non-crystalline Ga–Ge–Se (26 at.% Ga, 20 at.% Ge and 54 at.% Se); r2SCAN with HSE06's shift (remark: a learned potential made the glass; this method failed a lab check: Tauc gap, between like materials); theoretical band gap energy by the Tauc method 1.42 eV
amorphous Si72Al28 oxynitride with 65% N; r2SCAN with HSE06's shift (remark: a learned potential made the glass); theoretical band gap energy by the Tauc method 4.98 eV; refractive index n at λ = 633 nm 1.858
non-crystalline titanium silicon oxide (Si/(Ti+Si) = 0.23); r2SCAN with HSE06's shift (remark: a learned potential made the glass); theoretical band gap energy by the Tauc method 4.10 eV; refractive index n at λ = 633 nm 2.191
non-crystalline Sn₀.₅₁Si₀.₂₉W₀.₂Ox; r2SCAN with HSE06's shift (remark: a learned potential made the glass); theoretical band gap energy by the Tauc method 3.89 eV; refractive index n at λ = 633 nm 1.857
non-crystalline GaWOx (Ga:W = 95:5); r2SCAN with HSE06's shift (remark: a learned potential made the glass); theoretical band gap energy by the Tauc method 3.80 eV; refractive index n at λ = 633 nm 1.899
non-crystalline Zr₀.₅₁Ti₀.₃₂La₀.₁₇Ox; r2SCAN with HSE06's shift (remark: a learned potential made the glass); theoretical band gap energy by the Tauc method 4.41 eV; refractive index n at λ = 633 nm 2.231
non-crystalline As–Sb–Se (11 at.% As, 42 at.% Sb and 47 at.% Se); r2SCAN with HSE06's shift (remark: a learned potential made the glass; this method failed a lab check: Tauc gap, between like materials); theoretical band gap energy by the Tauc method 1.01 eV
non-crystalline SiZrBOx (Si:Zr:B = 76:16:8); r2SCAN with HSE06's shift (remark: a learned potential made the glass); theoretical band gap energy by the Tauc method 6.03 eV; refractive index n at λ = 633 nm 1.568